Computed values

## third TS in the oxidation of the In-P linkage of In(OH)₂(H₂O)-PH₂ (cluster model of InP) by H₂O₂ in water, 2 further explicit waters, etchant at 1 mol/L, multistep oxidation; at this point: 2 H transfers
B3LYP-D4/C-PCM results
In-P bond distance (bond to the leaving group): 2.549 angstrom
magnitude of the imaginary frequency ν‡: 744 1/cm